Computed values

Q: What does DFT (LDA) give for Al$_2$In$_2$P$_3$Sb [R3m, rhombohedral] (-1% biaxial strain parallel to (11-20))?
A: The density of states N(E) averaged over approximately E$_F$ ± 0.2 eV is 0.072 states/eV per atom.

Q: What does DFT (r2SCAN) give for Al$_2$Ag$_2$MgCa [P-3m1, trigonal]?
A: The density of states N(E) averaged over approximately E$_F$ ± 0.2 eV is 0.384 states/eV per atom.